DFT results

Formula	Case	Method	Remark	(+2/0) charge transition level above the VBM of amorphous InGaZn4O7 [eV]
missing O atom near the interface of amorphous HfO2 with amorphous InGaZn4O7	2.7 Å deep in the a-InGaZn4O7 layer measured from interface 1, bonded to 1 Ga and 3 Zn	r²SCAN	one site in one model; one charge is only metastable; the glass itself may hold the carrier; includes a wider rearrangement of the stack; not converged with the cell's size; a lower structure may be missing; the same calculation in HSE06 missed its lab check	1.92
near-interfacial V_O defect containing 2 added H atoms, a-Al2O3 on a-InGaZn4O7	1.0 angstroms inside the InGaZn4O7 (amorphous) from interface 1	r²SCAN	one site in one model; one charge is only metastable; the glass itself may hold the carrier; the same calculation in HSE06 missed its lab check	2.12